the aqueous cleavage of the Si-H bond of SiH(SiH3)2-H (a cluster model of silicon) by HCl, 3 further explicit waters, etchant at 1 mol/L, its parts already together, direct path with no adduct by PBE0-D3(BJ)/SMD//B3LYP-D4 (remark: this method missed its lab check; the change with temperature is unreliable) => log10 k (Eyring, per bond, k in s⁻¹, 80 °C, 1 M preassociated etchant) -3.3
Si–Ge bond oxidation in Si(SiH3)2(OH)-GeH3 (SiGe model cluster) by aqueous HO2⁻, reactants plus 3 explicit H2O, etchant conc. 1 M, multistep oxidative route by ωB97M-V/C-PCM//B3LYP-D4 (remark: this method missed its lab check; the change with temperature is unreliable; ωB97M-V's barriers for Ge and SiGe are far above those from measured etch rates) => log10 of the reaction rate per bond in 1/s from the Eyring equation at 80 °C with 1 M etchant 9.0
OH⁻ attack on a GeH2(OH)-SGeH3 cluster representing GeS2 with Ge–S bond rupture in aqueous medium, 3 added explicit waters, c(etchant) = 1 mol/L, along the associative path by r²SCAN-D4/SMD//B3LYP-D4 (remark: this method missed its lab check; the change with temperature is unreliable) => log10 of the reaction rate per bond in 1/s from the Eyring equation at 80 °C with 1 M etchant 4.9
aqueous cleavage of the Si-H bond of Si(OSiH3)(SiH3)(OH)-H (a cluster model of silicon with oxygen) by F⁻, 3 added explicit waters, c(etchant) = 1 mol/L, along the associative path by LC-ωPBE-D3(BJ)/SMD//B3LYP-D4 (remark: this method missed its lab check; the change with temperature is unreliable) => log10 of the reaction rate per bond in 1/s from the Eyring equation at 80 °C with 1 M etchant -0.1
acid hydrolysis of the Si–N bond in the silicon nitride cluster model Si(OH)3-N(SiH3)2 by H3O⁺ in aqueous solution, 3 added explicit waters, c(etchant) = 1 mol/L, along the associative path by DLPNO-CCSD(T)/CBS//B3LYP-D4 plus ωB97M-V/SMD solvation (remark: this method missed its lab check; the change with temperature is unreliable; ωB97M-V's Si-N barriers are far below those from measured etch rates) => log10 of the reaction rate per bond in 1/s from the Eyring equation at 80 °C with 1 M etchant 0.6, log10 of the reaction rate per bond in 1/s from the Eyring equation at 160 °C with 1 M etchant 0.9
Si-N bond scission by aqueous HCl in SiF3-NHSiH3 (a model cluster for Si3N4), associative mechanism, 3 additional explicit waters, preformed etchant complex at 1 mol/L by r²SCAN-D4/SMD//B3LYP-D4 (remark: this method missed its lab check; the change with temperature is unreliable; ωB97M-V's Si-N barriers are far below those from measured etch rates) => log10 k (Eyring, per bond, k in s⁻¹, 80 °C, 1 M preassociated etchant) 3.5
hydrolytic P–O scission by H3O⁺(aq) in PO(OH)2-OPO(OH)2 (PSG cluster model), 3 added explicit waters, c(etchant) = 1 mol/L, along the associative path by DLPNO-CCSD(T)/CBS//B3LYP-D4 plus ωB97M-V/SMD solvation (remark: this method missed its lab check; the change with temperature is unreliable; probably too high, as the hydronium must stay beside the bond) => log10 of the reaction rate per bond in 1/s from the Eyring equation at 80 °C with 1 M etchant -1.5, log10 of the reaction rate per bond in 1/s from the Eyring equation at 160 °C with 1 M etchant -0.8
cleavage of the Hf–O bond by HCl in water for the Hf(OH)3-OHf(OH)3 cluster model of HfO2, 3 more waters included explicitly, 1 mol dm⁻³ etchant with its components already associated, metal first takes up the new ligand by PBE0-D3(BJ)/SMD//B3LYP-D4 (remark: this method missed its lab check; the change with temperature is unreliable; the metal has fewer neighbors than in many solids, so may react far more easily than its film; the metal may hold too few waters; ωB97M-V's barriers on metals are below measured ones; forms with a further bridge, which can be much lower, were left out) => log10 k (Eyring, per bond, k in s⁻¹, 80 °C, 1 M preassociated etchant) 5.3
reaction of Ge(OH)3-H with F⁻ in water that breaks the Ge–H bond, 3 added explicit waters, c(etchant) = 1 mol/L, along the associative path by r²SCAN-D4/SMD//B3LYP-D4 (remark: this method missed its lab check; the change with temperature is unreliable; ωB97M-V's barriers for Ge and SiGe are far above those from measured etch rates) => log10 of the reaction rate per bond in 1/s from the Eyring equation at 80 °C with 1 M etchant -7.1
the aqueous oxidation of the In-As bond of In(OH)2(H2O)-AsH2 (a cluster model of InAs) by H2O2, 3 further explicit waters, etchant at 1 mol/L, multistep oxidation by PBE0-D3(BJ)/SMD//B3LYP-D4 (remark: this method missed its lab check; the change with temperature is unreliable; B3LYP-D4 and ωB97M-V disagree, so the saddle may be misplaced; the metal has fewer neighbors than in many solids, so may react far more easily than its film; the metal may hold too few waters; ωB97M-V's barriers on metals are below measured ones) => log10 of the reaction rate per bond in 1/s from the Eyring equation at 80 °C with 1 M etchant -2.7
aqueous-phase scission of the tin–oxygen bond in Sn(OH)3-OSn(OH)3 (a molecular model for SnO2) by the Cl⁻ ion, 3 additional explicit H₂O, etchant at 1 mol L⁻¹, path starting with binding of the new group at the metal center by ωB97M-V/C-PCM//B3LYP-D4 (remark: this method missed its lab check; the change with temperature is unreliable; the metal has fewer neighbors than in many solids, so may react far more easily than its film; the metal may hold too few waters; ωB97M-V's barriers on metals are below measured ones; forms with a further bridge, which can be much lower, were left out) => log10 of the reaction rate per bond in 1/s from the Eyring equation at 80 °C with 1 M etchant 6.6
the aqueous cleavage of the Si-N bond of Si(NH2)2F-NH2 (a cluster model of silicon nitride) by HF2⁻, 3 further explicit waters, etchant at 1 mol/L, associative path by PBE0-D3(BJ)/SMD//B3LYP-D4 (remark: this method missed its lab check; the change with temperature is unreliable; ωB97M-V's Si-N barriers are far below those from measured etch rates) => log10 of the reaction rate per bond in 1/s from the Eyring equation at 80 °C with 1 M etchant 5.2
HF2⁻-induced Si-Si cleavage of Si(OSiH3)2(SiH3)-SiH3 in water (a cluster model of the Si side of the Si/native oxide interface), 3 added explicit waters, c(etchant) = 1 mol/L, along the associative path by PBE0-D3(BJ)/SMD//B3LYP-D4 (remark: this method missed its lab check; the change with temperature is unreliable; B3LYP-D4 and ωB97M-V disagree, so the saddle may be misplaced) => log10 of the reaction rate per bond in 1/s from the Eyring equation at 80 °C with 1 M etchant 1.3
wet-etch reaction in which aqueous F⁻ breaks the Ge-H bond of a Ge(SiH3)2(OH)-H cluster modeling SiGe, 3 added explicit waters, c(etchant) = 1 mol/L, along the associative path by PBE0-D3(BJ)/SMD//B3LYP-D4 (remark: this method missed its lab check; the change with temperature is unreliable; ωB97M-V's barriers for Ge and SiGe are far above those from measured etch rates) => log10 of the reaction rate per bond in 1/s from the Eyring equation at 80 °C with 1 M etchant -9.1
the aqueous cleavage of the Sc-O bond of Sc(OH)F(H2O)-OSc(OH)2(H2O) (a cluster model of Sc2O3) by acid hydrolysis with H3O⁺, 3 further explicit waters, etchant at 1 mol/L, hydrolysis by r²SCAN-D4/SMD//B3LYP-D4 (remark: this method missed its lab check; the change with temperature is unreliable; the metal has fewer neighbors than in many solids, so may react far more easily than its film; the metal may hold too few waters; ωB97M-V's barriers on metals are below measured ones; forms with a further bridge, which can be much lower, were left out) => log10 of the reaction rate per bond in 1/s from the Eyring equation at 80 °C with 1 M etchant 4.9, log10 of the reaction rate per bond in 1/s from the Eyring equation at 160 °C with 1 M etchant 6.1
the aqueous cleavage of the Si-O bond of Si(OH)3-OSiH3 (a cluster model of SiO2) by HF, no further explicit waters, etchant at 1 mol/L, associative path by DLPNO-CCSD(T)/CBS//B3LYP-D4 plus ωB97M-V/SMD solvation (remark: this method missed its lab check; the change with temperature is unreliable) => log10 of the reaction rate per bond in 1/s from the Eyring equation at 80 °C with 1 M etchant -4.1
the aqueous cleavage of the Si-O bond of C6H18O3Si3 (SMILES C[Si]1(C)O[Si](C)(C)[O:2][Si:1](C)(C)O1, between its mapped atoms) by acid hydrolysis with H3O⁺, 3 further explicit waters, etchant at 1 mol/L, associative path by LC-ωPBE-D3(BJ)/SMD//B3LYP-D4 (remark: this method missed its lab check; the change with temperature is unreliable; probably too high, as the hydronium must stay beside the bond) => log10 of the reaction rate per bond in 1/s from the Eyring equation at 80 °C with 1 M etchant -2.5, log10 of the reaction rate per bond in 1/s from the Eyring equation at 160 °C with 1 M etchant -1.3
the aqueous cleavage of the Si-C bond of Si(OSiH3)2(OH)-CH3 (a cluster model of a low-k organosilicate) by OH⁻, 3 further explicit waters, etchant at 1 mol/L, associative path by PBE0-D3(BJ)/SMD//B3LYP-D4 (remark: this method missed its lab check; the change with temperature is unreliable) => log10 of the reaction rate per bond in 1/s from the Eyring equation at 80 °C with 1 M etchant -8.8
the aqueous cleavage of the Ge-Ge bond of GeH2(OH)-GeH3 (a cluster model of germanium) by water, 3 further explicit waters, in pure water, direct path with no adduct by LC-ωPBE-D3(BJ)/SMD//B3LYP-D4 (remark: this method missed its lab check; the change with temperature is unreliable; ωB97M-V's barriers for Ge and SiGe are far above those from measured etch rates) => log10 of the per-bond transition state theory rate in s⁻¹ at 80 °C in pure H2O -12.0, log10 of the per-bond transition state theory rate in s⁻¹ at 160 °C in pure H2O -8.9
the aqueous cleavage of the Si-Si bond of SiH(GeH3)2-SiH3 (a cluster model of SiGe) by OH⁻, 3 further explicit waters, etchant at 1 mol/L, associative path by r²SCAN-D4/SMD//B3LYP-D4 (remark: this method missed its lab check; the change with temperature is unreliable) => log10 of the reaction rate per bond in 1/s from the Eyring equation at 80 °C with 1 M etchant 1.5
aqueous Si–O hydrolysis (cluster: Si(OH)3-OSi(OH)F2, model for: SiO2, reagent: H2O, assisting species: H3PO4), 3 added explicit waters, c(etchant) = 1 mol/L, along the associative path by LC-ωPBE-D3(BJ)/SMD//B3LYP-D4 (remark: this method missed its lab check; the change with temperature is unreliable) => log10 of the reaction rate per bond in 1/s from the Eyring equation at 80 °C with 1 M etchant 0.3, log10 of the reaction rate per bond in 1/s from the Eyring equation at 160 °C with 1 M etchant 0.3
the aqueous cleavage of the Si-F bond of Si(SiH3)3-F (a cluster model of silicon after a halogen's etch) by water, 3 further explicit waters, in pure water, associative path by LC-ωPBE-D3(BJ)/SMD//B3LYP-D4 (remark: this method missed its lab check; the change with temperature is unreliable) => log10 of the per-bond transition state theory rate in s⁻¹ at 80 °C in pure H2O 0.2, log10 of the per-bond transition state theory rate in s⁻¹ at 160 °C in pure H2O 0.9
aqueous cleavage of the Si-O bond of Si(OH)2-O in the ring Si(OH)2O(SiH2O)3 (a cluster model of SiO2) by acid hydrolysis with H3O⁺, 3 added explicit waters, c(etchant) = 1 mol/L, along the associative path by r²SCAN-D4/SMD//B3LYP-D4 (remark: this method missed its lab check; the change with temperature is unreliable; probably too high, as the hydronium must stay beside the bond) => log10 of the reaction rate per bond in 1/s from the Eyring equation at 80 °C with 1 M etchant -1.9, log10 of the reaction rate per bond in 1/s from the Eyring equation at 160 °C with 1 M etchant -1.1
aqueous cleavage of the Sn-O bond of Sn(OH)3-OGa(OH)2(H2O) (a cluster model of an oxide of In, Ga, Zn or Sn, such as IGZO or ITO) by HF, 3 additional explicit H₂O, etchant at 1 mol L⁻¹, path starting with binding of the new group at the metal center by r²SCAN-D4/SMD//B3LYP-D4 (remark: this method missed its lab check; the change with temperature is unreliable; the metal has fewer neighbors than in many solids, so may react far more easily than its film; the metal may hold too few waters; ωB97M-V's barriers on metals are below measured ones; forms with a further bridge, which can be much lower, were left out) => log10 of the reaction rate per bond in 1/s from the Eyring equation at 80 °C with 1 M etchant 5.0